First-principles data

With DFT-r2SCAN, we obtain for an O atom (bonded to 1 In, 1 Ga and 1 Zn; 3.67 Å from the defect) at interstitial H (charge +1; as a hydroxyl; nearest metals In at 2.6 Å, In at 2.6 Å, In at 2.9 Å, Ga at 3.1 Å and In at 3.1 Å) in low-density amorphous structure of InGaZnO4 at 5.24 grams per cubic centimetre (remark: such values missed their lab check; a learned potential made the glass) a ¹⁷O quadrupole coupling C_Q (eQV_zz/h) of 4.34 MHz and a quadrupolar asymmetry parameter ηQ of 0.40.